Simulation summary

trimethyl(pyrrolidino)silane adsorbed on amorphous SiO2 with 4.1 OH per nm², coverage 0.69 per nm², reacted: SiC7H18N (with H from the surface, unbound); HSE06-D3//r2SCAN+rVV10 (remark: the same calculation in r2SCAN+rVV10 missed its lab check; one small patch, and a learned potential made the glass; the surface is metastable, as it has a lower form; other products may be lower); reactive adsorption energy from the gas (negative if exothermic) -1.24 eV
trifluoroacetylacetone (enol) adsorbed on Si(100)-(2×1), with one OH and one H on each dimer, and every OH on the same side of the row, coverage 0.85 per nm², reacted: 1 of its O on 1 Si, 1 of its C on 1 Si, inserted into a surface bond, and in the surface 1 Si-Si bond opened; ωB97M-V//r2SCAN+rVV10 (remark: not checked against measurements; other products may be lower); reactive adsorption energy from the gas (negative if exothermic) -1.44 eV